With DFT (LDA), we obtain for Zr_{Ta} in rhombohedral Li2TaBiO6 (R3, no. 146) (on 1 of 7 sublattice sites) (remark: doubtful) a net spin magnetisation per cell of 0.017 μ_B and a largest single-site spin moment (m_max) of 0.001 μ_B. With r²SCAN+rVV10, we obtain for Rb_{Ba} (5-fold site) in monoclinic tribarium tungstate (Ba3WO6) (C2/m, no. 12) (on 1 of 12 sublattice sites) a net spin magnetisation per cell of 0.985 μ_B and a largest single-site spin moment (m_max) of 0.126 μ_B. With TM, we obtain for Mn_{P} in orthorhombic AgCu2PS4 (Pmn2_1, no. 31) (on 1 of 4 sublattice sites) a net spin magnetisation per cell of 2 μ_B and a largest single-site spin moment (m_max) of 2.271 μ_B. Calculations on Ta_{Ti} (site 2 of 3) in triclinic sodium hexatitanate (Na2Ti6O13) (P-1, no. 2) (on 1 of 12 sublattice sites) with DFT-r2SCAN yield a net spin magnetisation per cell of 1 μ_B and a largest single-site spin moment (m_max) of 0.159 μ_B.